Simulation summary

## InGaZnO$_4$ (amorphous, quench rate = 270 K/ps), O atom (of a hydroxyl; neighbours Ga at 1.85 Å (which has 4 O), In at 2.21 Å (5 O); H at 0.967 Å; 0.97 Å from the defect) at interstitial H (charge +1; as a hydroxyl; nearest metals Ga at 2.5 Å, In at 2.7 Å, Zn at 3.0 Å, In at 3.2 Å and Ga at 3.6 Å)
HSE06 ΔSCF on r²SCAN geometries results
remark: a learned potential made the glass; without the cell's charged background, about 0.2 eV higher per unit of positive charge
oxygen 1s core-level binding energy minus its mean value in the film without defects: 2.16 eV